DFT results

r2SCANh predicts that Zn4CdMgSe6 [P3m1, trigonal] (uniaxially strained by -2.25% along [1-100]) has a calculated energy gap of 2.0 eV. r2SCANh gives SiF4 [C2/c] a calculated energy gap of 10.0 eV.